DFT results

Calculations on the C_B defect (site 2 of 2) in orthorhombic cobalt nickel boride Co5NiB2 in Pmn2_1 (1 in 8) with DFT (r2SCAN) (remark: doubtful) yield a substitution energy of 1.3 eV.
With hybrid DFT (HSE06), we obtain for Sb substituting for Ge (site 2 of 3) in Sn3Si4Ge7 in R3 (1 in 14) (remark: doubtful: differences from other cells or methods may come from unequal k-meshes, smearings or other settings) a substitution energy of 1.1 eV.
Calculations on the S_Sb defect (site 1 of 2) in monoclinic Ga7As5Sb2 in Cm (1 in 6) with DFT (r2SCAN) (remark: doubtful) yield a substitution energy of -0.4 eV.
With r2SCAN+SOC, we obtain for I substituting for Se in Cu2CdSnS2Se2 in Fmm2 (1 in 8) (remark: doubtful: it includes the strain energy of another functional's geometry) a substitution energy of 1.0 eV.
Calculations on the Ti_Nb defect (6-fold site) in tetragonal niobium boride Nb3B2 in P4/mbm (1 in 18) with r2SCAN+SOC yield a substitution energy of 0.2 eV.
Calculations on the Mo_Fe defect in monoclinic Mn-Fe-Co-Ni compound MnFe2Co3Ni6 in P2/m (1 in 4) with MACE-MPA-0 (machine-learned potential) yield a substitution energy of 0.3 eV.
Calculations on the Cl_Te defect in hexagonal Sc3As2Te in P6_3/mmc (1 in 8) with N12 (remark: doubtful: it includes the strain energy of another functional's geometry) yield a substitution energy of -0.1 eV.
Calculations on Cl substituting for C (site 2 of 2) in HfNb2Ti3C6 in C2/m (1 in 18) with MACE-MPA-0 (machine-learned potential) yield a substitution energy of 1.1 eV.
Calculations on the As_S defect (site 3 of 4) in hexagonal niobium sulfide NbS2 in P-6m2 (1 in 24) with HSE06+D3(BJ) (remark: doubtful: the cells may differ in a second way, such as a distortion that only some of them made, so their differences needn't come from the stated change) yield a substitution energy of 2.0 eV.
With DFT (r2SCAN), we obtain for Si substituting for In in BaInSnH in P3m1 (1 in 9) (remark: doubtful) a substitution energy of 0.9 eV.
With MS1, we obtain for Ti substituting for Ag in AgAlS2 in P3m1 (1 in 9) (remark: doubtful: it includes the strain energy of another functional's geometry) a substitution energy of -0.1 eV.
With DFT (r2SCAN), we obtain for Cd substituting for Hg (next to 4 Te) in Hg2SeTe in R3m (1 in 16) a substitution energy of -0.7 eV.